## ordered Tl2Ge0.5Si0.5Se3 (P1)
r2SCAN+rVV10 results
atomic volume: 28.8 A^3/atom

## Co3CrN4 (I-42m)
r²SCAN results
atomic volume: 10.0 A^3/atom